DFT results

r2SCAN+rVV10 predicts that monoclinic Ba$_3$S$_4$I$_2$ (space group C2/c) has a calculated density of 4.45 g/cm^3, a decomposition energy (negative if stable) of -24 meV/atom and a cohesive energy per atom of 4.29 eV per atom.
r2SCAN+rVV10 gives the (001) surface of Cs2Zn5O6 (space group F222) (another cut) (remark: may be polar) a γ$_{surf}$ of 0.99 J/m^2.
r2SCAN+rVV10 predicts that orthorhombic ZrAsTe (space group Immm) has a volume of 22.8 Å³ per atom.
r2SCAN+rVV10 gives tetragonal In$_2$BaSiTe$_6$ (100) (space group I422) a γ$_{surf}$ of 0.26 J/m^2.